First-principles data

| formula | functional | maximum phonon frequency [cm-1] | arithmetic mean of the phonon frequencies [cm-1] | Debye temperature from the mean lattice vibrational frequency [K] | largest frequency gap in the phonon band structure [cm-1] | zero-point vibrational energy [meV/atom] | isochoric specific heat capacity (298 K) [kJ/(kg K)] |
|---|---|---|---|---|---|---|---|
| brownmillerite-type GaFeCa2O5 | r²SCAN+U | 747 | 332 | 636 | 0 | 61.7 | 0.623 |